DFT results

According to BEEF-vdW, mercury substituting for indium in As4 Ga3 In2 Sb1 (F222) (1 in 6) has an energy of substitution of 0.89 eV.

According to r²SCAN, gallium substituting for aluminum in Ti4AlN3 MAX phase (16.7% Ga) has a cell parameter a of 2.986 angstrom, a lattice constant c of 23.37 angstrom, a mean dopant–neighbour distance over the 12 closest atoms of 2.895 angstrom and a relative change in mean atomic volume of -0.166 %.

According to r²SCAN, iron substituting for ruthenium in Pd3 Ru1 Sc4 (P4/mmm) (1 in 4) has a cell parameter a of 3.226 angstrom, a lattice constant c of 13.33 angstrom, a mean dopant–neighbour distance over the 8 closest atoms of 2.728 angstrom and a relative change in mean atomic volume of -0.503 %.

According to TASK, Al2 Ni9 Si1 (P4/mmm) has an electronic density of states near the Fermi level (within about 0.4 eV) of 0.935 states/eV per atom.

According to r²SCAN, a (001)-oriented surface of Al4 Cu2 Ti3 (C2/m) (20.3 Å film) has a specific surface energy of 1.77 J m⁻².

At the HSE06 level, a (001)-oriented surface of Al1 Ga1 In2 Se6 (C2/c) (5.3 Å film) shows an E_vac − E_VBM of 6.14 eV.

According to PBEsol, a (110)-oriented surface of cesium calcium tribromide (Cmcm) (12.4 Å film) has an electron affinity of 2.17 eV.

At the HSE06 level, a slab model of the (110) surface of Pd5 Pt4 Zn4 (about 14 Å thick (on the ordered crystal's own axes), with Ir for the outermost Pt) shows a magnetic moment of 0.11 Bohr magnetons per atom.

At the vdW-DF-cx level, a (001)-oriented surface of gallium(III) antimonide (P4_2/mnm) (4.3 Å film) (remark: doubtful: it includes the strain energy of another functional's geometry) shows a specific surface energy of 0.50 J m⁻².

According to rev-vdW-DF2, Ta2WTe3S3 (Cm) (remark: doubtful: the cell and its end members may not have kept one structure) has a formation energy referenced to the C2/m phases of Ta2WTe6 and Ta2WS6 of 1.395 meV atom⁻¹.

At the MACE-MPA-0 (machine-learned potential) level, a neutral In vacancy (next to 1 As and 3 Sb) in In4NAs2Sb (R3m) (32-atom cell, from the pure elements) shows a formation enthalpy of 0.59 eV.

At the PBEsol level, magnesium substituting for zinc in chalcopyrite-type zinc germanium diphosphide (1 in 8) shows a calculated largest eigenvalue gap in the neighborhood of the Fermi level of 1.108 eV and a calculated energy of the lowest unoccupied state relative to the highest occupied state of 1.108 eV. In the lab, undoped ZnGeP2 (I-42d) shows a band gap of 2.2 eV.